DFT results

C on the N site neighboring Be on the B site in c-BN (charge 0, atom: Be with 3 N at 1.59 Å and 1 C at 2.04 Å, part of the defect) was studied in r2SCAN ΔSCF (remark: such values missed their lab check, which had only other elements; functionals differ on Be's initial-state shifts; less sure, as charge may have moved towards the hole), where its Be 1s XPS shift due to final-state effects (referenced to beryllium substituting for boron in the -1 charge state) equals -0.20 eV. Within r2SCAN, an O atom (bonded to 2 In and 2 Ga; 2.57 Å from the defect) at interstitial H (charge +1; as a hydroxyl; nearest metals Ga at 2.4 Å, In at 2.6 Å, Ga at 2.6 Å, In at 2.9 Å and In at 2.9 Å) in a-InGaZnO (In:Ga:Zn = 3:1:1) (remark: not checked against measurements; a learned potential made the glass; without the cell's charged background, about 0.2 eV higher per unit of positive charge; with the core hole its sign may differ) is found to have an initial-state O 1s binding energy relative to the average for oxygen in the defect-free film of 0.44 eV and a ΔE_B(O 1s, initial state) with respect to the same site in the defect-free cell of 0.10 eV. the reaction Ru(dmbd)(CO)3* → Ru(CO)3* + dmbd* on Ru(10-15) precovered with 1.2 dmbd per nm² (1.69 nm² cell, dmbd: 2,3-dimethylbutadiene) was studied in rev-vdW-DF2 (remark: this method missed its lab check on clean surfaces' barriers), where its E_TS relative to the gas-phase reactant equals -3.88 eV. Within HSE06, B on the Te site in ordered Mg0.75Cd0.25Te (space group P-43m) (an ordered alloy) (remark: spin-orbit coupling matters here, and is left out; the host's gap may be too narrow) is found to have a (3+/2+) charge transition level above the VBM of 0.59 eV, a (3+/2+) charge transition level below the CBM of 2.16 eV, a (2+/0) charge transition level above the VBM of 0.82 eV, a (2+/0) charge transition level below the CBM of 1.93 eV, a (0/-) charge transition level above the VBM of 1.33 eV and a (0/-) charge transition level below the CBM of 1.42 eV. interstitial F near the interface of amorphous HfO2 on amorphous InGaZn4O7 (0.4 Å into the amorphous InGaZn4O7 from interface 2, bonded to 2 Hf at charge +1, bonded to 1 Hf at charge -1, Fermi level at the VBM of amorphous InGaZn4O7, against F2 molecules) was studied in r2SCAN (remark: one site in one model; includes a wider rearrangement of the stack; the defect moves or rebonds away from this site; not checked against measurements), where its formation energy of the +1 charge state equals -2.42 eV. the bond-breaking step CH3N(CH2)CH2* → CH2NCH2* + CH3* on η2-CuAl(001) (b < c < a) terminated in Al/Cu was studied in rev-vdW-DF2 (remark: this method missed its lab check; a stray imaginary mode, so a lower structure may lie near), where its E_a from the adsorbed reactant equals 1.82 eV. Within r2SCAN, Al diffusion along the coincidence interface of Rh(111) with O-terminated α-quartz SiO2(0001) (matched at 13:4 surface cells, rotated by 13.9°, SiO2 strained by -1.5% and -1.5%) (remark: this method missed its lab check; an idealized interface; metastable, as the host can rebuild around the defect) is found to have an Al interstitial(cy) migration barrier along [-101] of 1.77 eV and an Al interstitial(cy) migration barrier along [1-21] of 1.77 eV. An O atom (bonded to 1 In and 2 Zn; 3.77 Å from the defect) at an O vacancy holding two H (charge +2; as one H on metal and a hydroxyl; the missing O was bonded to 4 In; nearest metals In at 2.2 Å, In at 2.2 Å, In at 2.5 Å, Zn at 3.0 Å and In at 3.1 Å) in amorphous In-Ga-Zn oxide (In:Ga:Zn = 2:1:3) was studied in r2SCAN (remark: such values missed their lab check; a learned potential made the glass; includes a lasting rearrangement of the glass), where its ¹⁷O quadrupole coupling constant (C_Q) equals 4.63 MHz and its quadrupole asymmetry parameter η equals 0.58.